First-principles data

Task: estimate the HSE06 result for wurtzite AlN carrying Hf on the cation sublattice at 4.17% site occupancy and C on the anion sublattice at 4.17% site occupancy (stress-free, Al46Hf2C2N46 SQS supercell, one configuration) (remark: not checked against measurements).
Answer: lattice constant a 3.141 Å and lattice constant c 4.954 Å